Simulation summary

LuSF (Pnma) / GGA-PBE / calculated smallest valence-to-conduction band separation at the same k-point: 3.82 eV
Ga2Co2Ge (P-4c2) / r²SCAN / cell volume per atom: 13.5 Å³ per atom